According to DFT (r2SCAN), Y2SbTe(11-20) (R-3m, rhombohedral) (6.5 Å thick) has a mean nearest-neighbour distance of 3.023 Å, a distance between the top and bottom atomic planes of the slab of 4.737 Å and a minimum distance between any two atoms of 2.945 Å. At the DFT-PBEsol level, a neutral tin vacancy (site 1 of 2) in Ag15InSn4 (P4/mmm, tetragonal) (40-atom simulation cell, with respect to the elemental phases) shows a ΔEf of 0.9 eV. At the DFT (r2SCAN) level, CoRhNi2Cu3 (P2_1/m, monoclinic) shows a net magnetic moment μ of 0.6 μB per atom. According to DFT (r2SCAN), RhGeTe (Pbca, orthorhombic) has a mean atomic volume of 20 Å^3/atom. At the rMGGAC level, GaAl4P2As3(11-20) (R3m, rhombohedral) (4.0 Å thick) shows an electron affinity (EA) of 3.5 eV. According to DFT (LDA), a substitutional copper impurity at the silver site in AgSe2O5 (P-1, triclinic) (site fraction 1/4) has a calculated largest energy gap near the Fermi level of 1.374 eV and a calculated ε(lowest unoccupied) − ε(highest occupied) of 0.000 eV. At the hybrid DFT (HSE06) level, YGe(100) (Pnma, orthorhombic) (15.8 Å thick) shows a calculated energy gap of 0.0 eV. In the lab, bulk YGe (Cmcm) shows a band gap of 0 eV (metallic, no gap). According to HISS, a substitutional ruthenium impurity at the tin site in α-PbO2-type SnO2 (site fraction 1/8) (remark: doubtful: differences from other cells or methods may come from unequal k-meshes, smearings or other settings) has a highest spin magnetic moment among all atomic sites of 1.427 Bohr magnetons.